{"formula": "SrZr3CS5", "sg": "P21/c", "xc": "DFT-r2SCAN", "energy of formation [eV per atom]": -1.80}
{"formula": "YAgTe2", "sg": "P3m1", "case": "no spin", "xc": "r²SCAN+rVV10", "energy of formation [eV per atom]": -1.05}
{"formula": "Co₅Pd₈S₁₄", "sg": "No. 21", "xc": "DFT-r2SCAN", "energy of formation [eV per atom]": -0.42}
{"formula": "YVI5", "sg": "C2/m", "xc": "r²SCAN+U+rVV10", "energy of formation [eV per atom]": -1.25}
{"formula": "LuNiO₃", "sg": "No. 36", "xc": "DFT-r2SCAN", "energy of formation [eV per atom]": -2.40}
{"formula": "Cu₆B₁₂O₂₅", "sg": "No. 5", "xc": "r²SCAN+U", "energy of formation [eV per atom]": -2.08}
{"formula": "InMo₃N₅", "sg": "No. 157", "xc": "DFT-r2SCAN", "energy of formation [eV per atom]": -0.38}
{"formula": "GeMo2N4", "sg": "Cmc21", "xc": "DFT-r2SCAN", "energy of formation [eV per atom]": -0.38}
{"formula": "CaAl₂TaS₆", "sg": "No. 10", "xc": "r²SCAN+rVV10", "energy of formation [eV per atom]": -1.43}
{"formula": "Mn2MoO6", "sg": "C2/c", "xc": "r²SCAN+U", "energy of formation [eV per atom]": -1.91}
{"formula": "In2S3", "sg": "I41/amd", "xc": "r²SCANh", "energy of formation [eV per atom]": -0.79, "experiment": "formation enthalpy = -355.8 kJ/mol (298 K)"}
{"formula": "Mn₃TeS₂", "sg": "No. 72", "xc": "DFT-r2SCAN", "energy of formation [eV per atom]": -0.84}
{"formula": "SrLuAgTe₃", "sg": "No. 63", "xc": "r²SCAN+rVV10", "energy of formation [eV per atom]": -1.35}
{"formula": "Na₄Li₇Cu₃SnTe₉", "sg": "No. 20", "xc": "DFT-r2SCAN", "energy of formation [eV per atom]": -0.81}
{"formula": "Pd3InAs3", "sg": "Pca21", "xc": "r²SCAN+rVV10", "energy of formation [eV per atom]": -0.38}
{"formula": "Sr₃V₂MoGe₃", "sg": "No. 11", "xc": "DFT-r2SCAN", "energy of formation [eV per atom]": -0.47}